{"compound": "α-cristobalite SiO2(101) with 4.9 single silanols per nm²", "system": "reaction O-H* + SiH2I2 → O-SiHI2* + H2 (first ligand exchange), 1.63 nm² cell", "method": "transition-state theory on HSE06-D3(BJ)//r2SCAN+rVV10 with a CCSD(T) cluster correction", "remark": "r2SCAN+rVV10 missed its lab check on barriers", "log10 of the rate constant (s⁻¹) for reaction from the adsorbed state at 300 °C": -2.5, "log10 of the rate constant (s⁻¹) for reaction from the adsorbed state at 400 °C": -0.4}